Computed values

amorphous oxide with a metal composition of In:Ga:Zn = 1:1:2, In atom (bonded to 5 O; 2.81 Å from the defect) at an O vacancy holding two H (charge +2; as one H on metal and a hydroxyl; the missing O was bonded to 1 In, 1 Ga and 2 Zn; nearest metals Zn at 2.0 Å, Zn at 2.0 Å, In at 2.2 Å, Ga at 2.4 Å and Zn at 3.4 Å)
functional: HSE06 on r2SCAN geometries
remark: such values missed their lab check, which had only other elements; a learned potential made the glass
quadrupole coupling C_Q of ¹¹⁵In: -310 MHz

reaction SiH3Cl* → SiH2Cl* + H* on Si-terminated IrSi(011) (axes b < a < c) precovered with 2.5 CH2CHCH2 per nm², simulation cell of 1.57 nm² in the surface plane
functional: rev-vdW-DF2
remark: the layer rearranges into a higher form than its reference, and a lower one may exist; DFT didn't follow the whole path
Si-H distance in the transition state (breaking bond): 1.56 Å
magnitude of the transition state's imaginary frequency (rigid slab): 66 cm-1
net Bader charge on the adsorbate in the transition state: 0.01 e
zero-point correction to the forward barrier: -0.01 eV

NH2/NH-terminated β-Si3N4(0001) (6.0 NH2/nm², 6.0 NH/nm²), etch step (*N)2(*NH)SiH + HF(g) → (*N)2(*NH)SiF + H2(g) (HF replacing H), periodic slab with a lateral area of 1.50 nm²
functional: r2SCAN+rVV10
remark: this method missed its lab check on barriers
activation barrier (from the adsorbed state): 1.80 eV

Zr(CH3CH(CH2)CH3)Cl3* → ZrCl3* + CH3CH(CH2)CH3* on the Al-terminated D0_23-ZrAl3(110) surface
functional: optB88-vdW//rev-vdW-DF2
remark: this method puts whole depositions too far uphill
reaction energy (each species adsorbed separately): 0.37 eV

amorphous indium-gallium oxide (1:5 In:Ga), Ga atom (bonded to 4 O; 3.18 Å from the defect) at an O vacancy holding two H (charge 0; as two H on metals; the missing O was bonded to 3 Ga; nearest metals Ga at 1.9 Å, Ga at 2.0 Å, Ga at 2.1 Å, Ga at 3.7 Å and Ga at 3.9 Å)
functional: r²SCAN
remark: not checked against measurements; a learned potential made the glass; with the core hole its sign may differ
initial-state Ga 1s binding-energy shift (relative to its element's mean in the defect-free film): 0.65 eV
initial-state Ga 1s binding-energy shift (relative to the same atom without the defect): 0.09 eV

ZB InP, nearest-neighbor Be_In–N_P pair, charge +2, Cs symmetry, atom: the defect's N, with 1 Be and 1 P as neighbours
functional: r²SCAN
single-atom (Einstein) wavenumber (stiffest axis, with all other atoms held): 898 cm-1
single-atom (Einstein) wavenumber (middle axis, with all other atoms held): 375 cm-1
single-atom (Einstein) wavenumber (softest axis, with all other atoms held): 244 cm-1

amorphous In-Ga-Zn oxide (In:Ga:Zn = 2:3:1), O atom (bonded to 3 Ga and 1 Zn at 1.87 to 2.50 Å), defect-free, quenched sample 4
functional: LAK on r2SCAN geometries
remark: such values missed their lab check; a learned potential made the glass
quadrupole coupling C_Q of ¹⁷O: 4.29 MHz

wurtzite GaN, nearest-neighbor Mn_Ga–F_i pair, lowest-energy configuration for each charge state
functional: HSE06
remark: not checked against measurements
change in formation energy at a hydrostatic volume change of -1.5% (charge 0): 130 meV
change in formation energy at a hydrostatic volume change of +1.5% (charge 0): -126 meV
change in formation energy at -2% biaxial strain in the (001) plane (charge 0): 160 meV
change in formation energy at +2% biaxial strain in the (001) plane (charge 0): -176 meV
change in formation energy at -1% strain under uniaxial stress along [100] in the most favourable orientation (charge 0): 9 meV
change in formation energy at +1% strain under uniaxial stress along [100] in the most favourable orientation (charge 0): -38 meV

bare Mo(110), Cl atom (in Cl2Nb; bonded to Nb, and to Mo of the surface; one of 2 alike) of reacted NbCl5 (split into Cl2Nb (on Mo) and 3 × Cl (on Mo)), coverage 0.89 per nm²
functional: PBEsol ΔSCF on r2SCAN+rVV10 geometries
remark: not checked against measurements; other products may be lower
core-level Cl 2p3/2 binding-energy shift (relative to Cl bonded to Nb in gaseous NbCl5, a mean over 5 such atoms, after adding the adsorbate-free surface's work function): -2.04 eV

the reaction Al(acac)(CH3)2* → Al(CH3)2* + acac* on Cu(111), acac: acetylacetonate
functional: harmonic transition-state theory on RPBE//rev-vdW-DF2
remark: DFT didn't follow the whole path
log10 of the backward rate constant in s⁻¹ (300 °C, per site at unit coverages): 10.8
log10 of the reaction probability per collision from the gas (300 °C): -25.7

baddeleyite-type HfO2, nearest-neighbor Y_Hf–H_i pair, net spin moment: 0 μB for charge 0, 1 μB for charge -1
functional: r²SCAN
remark: one charge is never the lowest (negative U); one charge would lose its carrier to a band; this method missed its lab check
transition level above valence band (0/-1): 4.73 eV
transition level below conduction band (0/-1): -0.14 eV

monoclinic ZrO2 (P21/c), Nb on Zr's site next to Si on Zr's site, charge -1, spin 1, about C1 symmetry, nucleus: Zr with 7 O at 2.07 to 2.26 Å, 3.45 Å from the atom with the most spin
functional: r2SCAN on HSE06 geometries
remark: hardly checked against measurements for such a metal; the isotropic part lacks core polarization; in a test radical the isotropic part was over 25% off the all-electron value
axial ⁹¹Zr hyperfine coupling b (A∥ = a + 2b): -0.22 MHz

Si0.5Ge0.5(100)-(2×1), with one H on each dimer atom, etch step (*Si)SiH3 → *SiH + SiH2(g) (SiH2 leaving; once the site has reacted with 2 H2), at the Si that starts bonded to H at 1.48, H at 1.49, H at 1.49 and Si at 2.35 Å, whose 1.48 Å bond breaks, whose 2.35 Å bond breaks, 1.22 nm² cell
functional: HSE06-D3(BJ)//r2SCAN+rVV10 with a CCSD(T) cluster correction
remark: r2SCAN+rVV10 missed its lab check on desorption; may include the relief of strain in an etched pit; one random arrangement of the alloy
reaction energy (to the separated products): 2.66 eV

amorphous gallium-zinc oxide (2:1 Ga:Zn), Ga atom (with a share of the trapped electrons; neighbours O at 1.88, 1.90 and 1.93 Å; nearest metal Ga at 2.59 Å; 1.49 Å from the defect) at an O vacancy with one H 2.8 Å away (charge -1; as H on metal; the missing O was bonded to 2 Ga and 1 Zn; the metals nearest to the vacant site are Ga at 1.5 Å, Ga at 1.5 Å, Zn at 2.6 Å, Ga at 3.5 Å and Zn at 3.5 Å)
functional: r²SCAN
remark: such values missed their lab check; a learned potential made the glass; metals trap two of the electrons
quadrupole coupling C_Q of ⁷¹Ga: -18.7 MHz
field-gradient asymmetry η: 0.54

SiH2(NHtBu)2 adsorbed on Si(100)-(2×1), with one NH2 and one H on each dimer, and every NH2 on the same side of the row, coverage 0.42 per nm², intact
functional: r2SCAN+rVV10
deformation energy of the surface: 0.06 eV
deformation energy of the adsorbate: 0.02 eV
interaction energy of the deformed adsorbate and surface: -0.75 eV
nonlocal dispersion term of the adsorption energy: -0.41 eV

ordered inverse spinel SnZn2O4 (P4122, no. 91), Cu_i defect
functional: DD-RSH-CAM
remark: a lower state may be missing; this method missed its lab check
lowest stable charge: 0.00 e